Calculated properties

formula, symmetry, system, functional, remark, highest phonon wavenumber at q = 0 (without LO–TO splitting) [cm-1]
Fe3Co2Pd, "P-3m1, trigonal", -, SevenNet-0 (machine-learned potential), without LO-TO splitting, 275
MnPd4, I4/mmm, -, PET-OMat-S (machine-learned potential), without LO-TO splitting, 243
BaSrZr2Se6, P-6m2, -, PET-OMat-S (machine-learned potential), without LO-TO splitting, 283
ordered Al0.5In0.5Sb, "P-4m2, tetragonal", +1.5% axial strain along [001] at fixed cross-section, PET-OMAD-S (machine-learned potential), without LO-TO splitting, 298